DFT results

formula  system  theory  remark  ΔEr (each adsorbed species calculated separately) [eV]
the reaction MoI4* + SiH3* → MoI3* + SiH3I* on Mo/Si-terminated tetragonal MoSi2(110)  -  r²SCAN+rVV10//rev-vdW-DF2  this method puts whole depositions too far uphill  0.52
reaction Ni(iPr-dad)* → Ni* + iPr-dad* on Al-terminated Ni2Al3(10-11)  iPr-dad: 1,4-diisopropyl-1,4-diazabutadiene  rev-vdW-DF2  this method puts whole depositions too far uphill; the surface itself rearranges  -0.15